Calculated properties

At the r2SCAN+rVV10 level, Al(110) grown on Zn₃Mo₂O₉(001) (remark: this method failed a lab check: work of separation) shows a work of separation of 1.19 J/m².
According to r2SCAN+rVV10, Ti₃SiC₂(0001) grown on MgB₇(001) has a shortest distance across of 2.02 Å and an interface dipole of 0.723 eV.
According to r2SCAN+rVV10, NiCoSi₄ in R3̄m has a work of adhesion to Cu(111) by r2SCAN+rVV10 of 2.95 J/m², an energy of the interface with Cu(111) by r2SCAN+rVV10 of 0.64 J/m² and a wetting ratio with Cu(111) by r2SCAN+rVV10 of 0.79.
At the r2SCAN+rVV10 with HSE06 band edges level, BaMg₂As₂(0001) with an Ag₂SiS₃(101̄) overlayer shows a valence offset (film less substrate) of -1.93 eV and a conduction offset (film less substrate) of -0.998 eV.
At the r2SCAN+rVV10 level, hexagonal La(0001) grown on CaSO₄(001) (remark: this method failed a lab check: work of separation) shows a work of separation of 0.654 J/m².
At the r2SCAN+rVV10 level, SrCl₂(111) grown on SrF₂(111) shows a work of separation of 0.264 J/m², a shortest distance across of 2.32 Å and an interface dipole of 0.527 eV.
At the r2SCAN+rVV10 level, Ag(111) grown on BeSe(111)A, lattice match 3 (remark: this method failed a lab check: work of separation) shows a work of separation of 0.660 J/m².
At the r2SCAN+rVV10 with HSE06 band edges level, Hf₃Te₂(001)/Ag₂BaS₂(0001) (remark: this method failed a lab check: a barrier's change between two metals on one substrate) shows an electron barrier of 1.01 eV and a hole barrier of 0.977 eV.
At the r2SCAN+rVV10 with HSE06 band edges level, Ir(110)/Sr₂TiO₄(001), lattice match 2 (remark: this method failed a lab check: a barrier's change between two metals on one substrate) shows an electron barrier of 0.425 eV and a hole barrier of 3.11 eV.
At the r2SCAN+rVV10 level, Cu(111) grown on InS(010) (remark: this method failed a lab check: work of separation) shows a work of separation of 1.71 J/m².
At the r2SCAN+rVV10 with HSE06 band edges level, RuO₂(100)/GaP(110) (remark: this method failed a lab check: a barrier's change between two metals on one substrate) shows an electron barrier of 1.51 eV and a hole barrier of 0.699 eV.
At the r2SCAN+rVV10 level, SnS₂(0001) grown on HfS₂(0001) shows a work of separation of 0.295 J/m², a shortest distance across of 3.68 Å and an interface dipole of -0.0117 eV.
At the r2SCAN+rVV10 level, CuBS₂(110) grown on MoSe₂(0001), lattice match 2 shows a work of separation of 0.285 J/m², a shortest distance across of 3.33 Å and an interface dipole of -0.0849 eV.
According to r2SCAN+rVV10, Cu₃TaS₄(100) grown on GaAs(100), lattice match 2 has a work of separation of 0.850 J/m², a shortest distance across of 2.33 Å and an interface dipole of 0.991 eV.
At the r2SCAN+rVV10 level, Na(110) grown on ScPt(110) shows a work of separation of 1.10 J/m², a shortest distance across of 2.86 Å and a contact potential of -0.695 eV.
According to r2SCAN+rVV10, Mo0.75W0.25Se2 on GaS has a binding energy of 14.8 meV/Å², a spacing of 3.52 Å and an interface dipole of 0.0366 eV.
According to r2SCAN+rVV10, PrMg₂(110) grown on cubic CdSe(110) has a shortest distance across of 2.76 Å and an interface dipole of -1.25 eV.
According to r2SCAN+rVV10 with HSE06 band edges, NaF(100) with an OsAl₂(001) overlayer, lattice match 2 has a valence offset (film less substrate) of 7.02 eV and a conduction offset (film less substrate) of -0.784 eV.
At the r2SCAN+rVV10 with HSE06 band edges level, a V(110) contact to ZrS₂ monolayer (remark: the sheet didn't stay whole; this method failed a lab check: a barrier's change between two contacts, against spectra) shows an electron barrier of 0.664 eV and a hole barrier of 1.32 eV.
At the r2SCAN+rVV10 with HSE06 band edges level, a MgAl₂Se₄/GaSe heterobilayer shows an electron barrier from the lower sheet into the upper of 0.0765 eV.
At the r2SCAN+rVV10 with HSE06 band edges level, ZrPtGe(001)/ZnF₂(110) (remark: this method failed a lab check: a barrier's change between two metals on one substrate) shows an electron barrier of 0.515 eV and a hole barrier of 5.64 eV.
At the r2SCAN level, Pb2O3 in P21/c shows a net moment of 0.0 μB per atom.
At the r2SCAN+rVV10 level, AuI(001) grown on hexagonal MoTe₂(0001) shows a work of separation of 0.249 J/m², a shortest distance across of 3.89 Å and an interface dipole of -0.0934 eV.
At the r2SCAN+rVV10 level, ScN(100) grown on hexagonal MoTe₂(0001) shows a work of separation of 0.543 J/m², a shortest distance across of 3.23 Å and an interface dipole of -0.384 eV.